Calculated properties

r2SCAN run on Ge2Pt7Sn2Y (I4/mmm, #139) finished: field gradient Vzz (Y) = -3.97 ×10²¹ V/m², field gradient's asymmetry (Y) = 0.00, field gradient Vzz (Sn) = -1.10 ×10²¹ V/m², field gradient's asymmetry (Sn) = 0.00, field gradient Vzz (Ge) = -8.82 ×10²¹ V/m², field gradient's asymmetry (Ge) = 0.00
r2SCAN+rVV10 run on C16H15FN2Pd (C2/c, #15) finished: field gradient Vzz (N) = -4.96 ×10²¹ V/m², field gradient's asymmetry (N) = 0.17, quadrupole coupling size (N) = 2.45 MHz, highest NQR line (N) = 1.94 MHz, field gradient Vzz (F) = 9.05 ×10²¹ V/m², field gradient's asymmetry (F) = 0.18
r2SCAN+U run on CaCo2O12Si4 (C2, #5) finished: field gradient Vzz (Ca) = 4.51 ×10²¹ V/m², field gradient's asymmetry (Ca) = 0.19, quadrupole coupling size (Ca) = 4.45 MHz, highest NQR line (Ca) = 0.950 MHz
r2SCAN+rVV10 run on C11H15Cl2N2O3Re (P2_1, #4) finished: field gradient Vzz (Re) = 20.2 ×10²¹ V/m², field gradient's asymmetry (Re) = 0.22, quadrupole coupling size (Re) = 945 MHz, highest NQR line (Re) = 281 MHz
r2SCAN+rVV10 run on Nb3SeI3Br4 (P3m1) finished: field gradient Vzz (Nb) = -8.14 ×10²¹ V/m², field gradient's asymmetry (Nb) = 0.05, quadrupole coupling size (Nb) = 63.0 MHz, highest NQR line (Nb) = 10.5 MHz, field gradient Vzz (Se) = -3.76 ×10²¹ V/m², field gradient's asymmetry (Se) = 0.00
r2SCAN run on kyawthuite (BiO4Sb) finished: field gradient Vzz (Bi) = 14.4 ×10²¹ V/m², field gradient's asymmetry (Bi) = 0.46, quadrupole coupling size (Bi) = 147 MHz, highest NQR line (Bi) = 24.0 MHz, field gradient Vzz (Sb) = -7.84 ×10²¹ V/m², field gradient's asymmetry (Sb) = 0.65
r2SCAN run on AgHfZr4 (P4/mmm, #123) finished: field gradient Vzz (Hf) = 5.26 ×10²¹ V/m², field gradient's asymmetry (Hf) = 0.00, quadrupole coupling size (Hf) = 429 MHz, highest NQR line (Hf) = 91.8 MHz, field gradient Vzz (Ag) = -5.10 ×10²¹ V/m², field gradient's asymmetry (Ag) = 0.00
r2SCAN run on Mg3Zr (P4/nmm) finished: field gradient Vzz (Zr) = -1.50 ×10²¹ V/m², field gradient's asymmetry (Zr) = 0.00, quadrupole coupling size (Zr) = 6.40 MHz, highest NQR line (Zr) = 1.92 MHz